Simulation summary

According to HSE06 on r²SCAN geometries, an In atom (neighbours O at 2.04, 2.08, 2.09, 2.12 and 2.21 Å; nearest metal Zn at 2.92 Å; 3.35 Å from the defect) at interstitial H (charge 0; as H on metal; nearest metals Zn at 1.7 Å, Ga at 2.4 Å, Zn at 2.5 Å, Ga at 2.8 Å and In at 3.0 Å) in a-InGaZnO₄ (cooling rate 270 K/ps) (remark: a learned potential made the glass; the structure isn't a minimum in HSE06; this method's Ga and In couplings were 30 to 70% too small in two measured radicals; the isotropic part lacks core polarization; this form is never the stable one in HSE06) has a ¹¹⁵In isotropic hyperfine coupling constant of -44.4 MHz, a smallest-magnitude principal value of the ¹¹⁵In hyperfine tensor of -42.4 MHz, a middle eigenvalue of the In-115 hyperfine matrix (ordered by magnitude) of -44.8 MHz and a principal ¹¹⁵In hyperfine coupling constant of greatest magnitude of -45.9 MHz.